Calculated properties

We ran HISS+SOC on the (010) surface of RbK2SnSb3 (Cm) (8.6 Å film) (remark: doubtful: it includes the strain energy of another functional's geometry) and found that its surface energy γ is 0.4 J/m².
We ran r²SCAN on the (010) As₅BGa₂In₂ surface (Cm) (film thickness 7.9 Å) and found that its electron affinity (EA) is 4.1 eV.
When the (100) intermetallic LaPtPdGa₂ surface (P4/nmm) (film thickness 6.5 Å) is calculated with r2SCAN+SOC (remark: doubtful: it includes the strain energy of another functional's geometry), the surface energy γ is 1.2 J/m².
When the yttrium tungsten nitride YWN₃ (Pmc2₁) is calculated with HSE06, the calculated maximum gap around the Fermi energy is 2.535 eV and the calculated energy gap between occupied and unoccupied states is 2.535 eV.
We ran r²SCAN on the (10-10) surface of BaMnP2Se8 (P-3) (10.5 Å film) and found that its ionization potential (IP) is 5.9 eV.
We ran AM05 on the (110) surface of ruthenium cobalt gallium germanide RuCoGaGe (F4̄3m) (film thickness 10.4 Å) and found that its mean density of states in a window of roughly ±0.2 eV centred on EF is 0.517 states/eV per atom.
We ran AM05 on BiSb₅Te₈ (Immm) and found that its mean density of states in a window of roughly ±0.4 eV centred on EF is 0.385 states/eV per atom.
When STeW (F4̄3m) is calculated with HSE06 (remark: doubtful: the cell's symmetry or starting geometry may have kept it from a lower structure), the mean density of states in a window of roughly ±0.4 eV centred on EF is 0.545 states/eV per atom.
When a substitutional Se impurity at the Br site (Se_Br) (next to 2 Ca and 1 Mn) in a sheet of calcium manganese bromide Ca₂MnBr₆ (1 out of 18) is calculated with PBEsol (remark: doubtful), the electron affinity (EA) is 5.4 eV.
When intermetallic MnIr₅ (P2/m) is calculated with PET-OMat-S (machine-learned potential), the isotropic shear modulus μ (Hill approximation) is 177.4 GPa, the aggregate Young's modulus Y (VRH) is 424.4 GPa, the isotropic Poisson ratio (VRH) is 0.196, the polycrystalline longitudinal sound velocity is 4.873 km s⁻¹, the speed of sound (shear waves, polycrystal) is 2.997 km s⁻¹ and the Debye characteristic temperature from elastic data is 406.3 K.
When intermetallic Ir₄ZnSn₇ (Immm) (pair in the close arrangement) is calculated with r²SCAN (remark: doubtful), the defect pairing energy (negative when pairing is favourable) is 0.215 eV.
We ran r²SCAN on the (101̄0) surface of cesium beryllium phosphide Cs₄BeP₂ (R3̄m) (film thickness 8.6 Å) and found that its electron affinity (EA) is 0.9 eV.
We ran r²SCAN on the (110) intermetallic CoPt₂Pd surface (P4/mmm) (film thickness 7.6 Å) and found that its net spin moment is 0.8 Bohr magnetons per atom.
When the (11-20) surface of SrMgCu2Ga2 (P-3m1) (4.3 Å film) is calculated with r²SCAN, the WF is 3.7 eV.
We ran r2SCAN+rVV10 on Ga substituting for Mn in L12 MnPt3 (Pm-3m) (1 in 8) and found that its mean density of states in a window of roughly ±0.4 eV centred on EF is 0.678 states/eV per atom, its spin polarisation in the vicinity of the Fermi level is 12.61 %, its total spin moment per cell is 31.12 μ_B and its highest spin moment of any atom is 4.044 μ_B.
We ran r2SCAN+SOC on Sb substituting for Ge in half-Heusler ZrNiGe (F-43m) (1 in 8) and found that its calculated maximum gap around the Fermi energy is 0.803 eV and its calculated energy gap between occupied and unoccupied states is 0.000 eV.